{"formula": "aqueous equilibrium [Ce(C5H7O2)(H2O)6]³⁺ + H2O ⇌ [Ce(C5H7O2)(OH)(H2O)6]²⁺ + H⁺", "case": "ligand, in any protonation state: acetylacetonate", "xc": "PBE0-D3(BJ)/SMD//B3LYP-D4 with no outer waters and a literature proton hydration energy", "remark": "the same calculation in ωB97M-V/SMD missed its lab check; the method's mean absolute error on like measurements is 4.1 log units", "pKa at 25 °C": 1.1}
{"formula": "reaction [Pt(C2H7NO)(H2O)2]²⁺ ⇌ [Pt(C2H6NO)(H2O)2]⁺ + H⁺ in aqueous solution", "case": "ligand, in any protonation state: ethanolamine", "xc": "LC-ωPBE-D3(BJ)/SMD//B3LYP-D4 with no outer waters and a literature proton hydration energy", "remark": "the same calculation in ωB97M-V/SMD missed its lab check; the method's mean absolute error on like measurements is 4.1 log units", "pKa at 25 °C": 1.4}